Calculated properties

At the GGA-PBE level, HYO$_2$ in Pmn2$_1$ shows a VRH shear modulus G of 55.23 GPa, a polycrystalline Young's modulus (Hill) of 139.8 GPa, a Poisson's ratio ν$_H$ in the Hill approximation of 0.266, a polycrystalline longitudinal sound velocity of 6.345 km/s and a shear sound speed (polycrystalline) of 3.585 km/s.